Computed values

formula  system  theory  remark  result
clean Si(001)-(2×1)  reaction Si3H8(g) → SiH(SiH3)2* + H* (dissociative adsorption) at the two atoms of one dimer (bare Ge and bare Ge), periodic surface cell, 2.36 nm²  r2SCAN+rVV10  -  zero-point correction to the activation barrier (from the adsorbed state) -0.03 eV; zero-point correction to the transition-state energy (relative to the separated reactants) -0.03 eV; zero-point correction to the adsorption energy before reaction 0.00 eV; zero-point correction to the reaction energy (from the separated reactants to the product) 0.00 eV
stepped Si(001)-(2×1) with rebonded SB steps, H-terminated except at the reaction site  reaction SiH3CH3(g) → SiH3* + CH3* (dissociative adsorption) at two neighbouring rebonded atoms at a step's foot (bare Si and bare Si), periodic surface cell, 4.73 nm²  r2SCAN+rVV10  -  zero-point correction to the activation barrier (from the adsorbed state) -0.03 eV; zero-point correction to the transition-state energy (relative to the separated reactants) -0.02 eV; zero-point correction to the adsorption energy before reaction 0.01 eV; zero-point correction to the reaction energy (from the separated reactants to the product) 0.03 eV
α-quartz SiO2(0001) with 9.7 geminal silanols per nm²  etch step (*O)2SiF(OH) + HF(g) → (*O)2SiF2 + H2O(g) (HF replacing OH), 1.44 nm² cell  r2SCAN+rVV10  -  zero-point correction to the activation barrier (from the adsorbed state) -0.06 eV; zero-point correction to the transition-state energy (relative to the separated reactants) 0.02 eV; zero-point correction to the adsorption energy before reaction 0.08 eV; zero-point correction to the reaction energy (from the separated reactants to the separated products) 0.00 eV
unmodified (001) face of monoclinic-phase HfO<sub>2</sub>  etch step CH2F2(g) → CH2F (on 1 Hf and 1 O) + F (on 2 Hf) (CH2F2 breaking its C-F bond), 1.06 nm^2 surface supercell  r2SCAN+rVV10  the surface is metastable, as it has a lower form  zero-point correction to the activation barrier (from the adsorbed state) -0.08 eV; zero-point correction to the transition-state energy (relative to the separated reactants) -0.05 eV; zero-point correction to the adsorption energy before reaction 0.04 eV; zero-point correction to the reaction energy (from the separated reactants to the product) 0.04 eV
Ge(110) with H termination away from the reaction site  reaction SiH3CH3(g) → SiH3* + CH3* (dissociative adsorption) at two bonded surface atoms (bare Ge and bare Ge), periodic surface cell, 1.36 nm²  r2SCAN+rVV10  -  zero-point correction to the activation barrier (from the adsorbed state) 0.01 eV; zero-point correction to the transition-state energy (relative to the separated reactants) 0.03 eV; zero-point correction to the adsorption energy before reaction 0.02 eV; zero-point correction to the reaction energy (from the separated reactants to the product) 0.03 eV
β-Si3N4(0001) with 6.0 NH2 and 6.0 NH per nm²  etch step (*N)2(*NH)ZrF + HF(g) + H2O(g) → (*N)2ZrF2···*NH2 + H2O(g) (HF adding across the Zr-N back bond (to *NH), with H2O as the proton's relay; Zr in place of the reacting Si atom; the site also has a dative bond to *NH), 1.50 nm² cell  r2SCAN+rVV10  -  zero-point correction to the activation barrier (from the adsorbed state) -0.07 eV; zero-point correction to the transition-state energy (relative to the separated reactants) 0.14 eV; zero-point correction to the co-adsorption energy of both molecules before reaction 0.20 eV; zero-point correction to the reaction energy (from the separated reactants to the separated products) 0.16 eV
Cl-terminated Si<sub>0.75</sub>Ge<sub>0.25</sub>(001)-(2×1), pseudomorphically strained to Si (−1.0%)  reaction SiH4(g) + Cl* → H* + SiH3Cl(g) (exchange with a surface group; the two bonds swap partners) at a surface Si atom, periodic surface cell, 2.36 nm²  r2SCAN+rVV10  one random arrangement of the alloy  zero-point correction to the activation barrier (from the adsorbed state) 0.01 eV; zero-point correction to the transition-state energy (relative to the separated reactants) 0.04 eV; zero-point correction to the adsorption energy before reaction 0.03 eV; zero-point correction to the reaction energy (from the separated reactants to the separated products) 0.03 eV